compound; symmetry; system; functional; remark; result; lab value
Hf3 Li2 Te7; R3, no. 146; (0001)-oriented surface; r2SCAN+rVV10; may be polar; E_surf 0.3 J/m2; -
CuF2; Pnnm; start: r²SCAN; spin-polarised G0W0@r2SCAN; -; lowest empty d level relative to the conduction band minimum (G0W0 on top of r²SCAN) 0.00 eV; -
O12 Pb4 Ti1 Zr3; I4mm, no. 107; (103)-oriented surface; DFT (r2SCAN); -; E_surf 1.0 J/m2; -
Al1 In2 P3; Cc, no. 9; -; HSE06 with spin-orbit coupling where it matters, averaged at 300 K, over all directions; -; avg. mh* at the HSE06 level 0.62 m0; -
Ga3 In1 O6; P-1, no. 2; -; DFT (r2SCAN); -; "calculated density 6.13 g cm⁻³; energy relative to competing phases 12 meV atom⁻¹; energy of cohesion 4.81 eV atom⁻¹"; -
Bi8 La10 O27; P1, no. 1; -; hybrid DFT (HSE06); -; calculated lowest direct bandgap 2.23 eV; -
As2 O7 Zr1; P21/c, no. 14; -; DFT (r2SCAN); -; magnetic moment per atom 0.0 Bohr magnetons per atom; -
Au2 S3 Si1; Cc, no. 9; -; r2SCAN+rVV10; -; V/N 21 Å^3/atom; -
Al2 N2 O2 Si1; P4122, no. 91; -; DFT (r2SCAN); -; "calculated density 3.83 g cm⁻³; energy relative to competing phases 182 meV atom⁻¹; energy of cohesion 6.00 eV atom⁻¹"; Al2 N2 O2 Si1 (phase not stated): density 3.1 g/cm³
Hf1 Lu2 S5; C2/m, no. 12; -; r2SCAN+D4; -; "calculated density 6.08 g cm⁻³; energy relative to competing phases 29 meV atom⁻¹"; -
Cu5Ga3Te6I2; I-43m; -; r2SCAN+rVV10; -; "modulus of elasticity in shear 25 GPa; Young's modulus of elasticity 64 GPa"; -
Fe4Co; I4/mmm; -; DFT (r2SCAN); -; magnetic moment per atom 2.5 Bohr magnetons per atom; -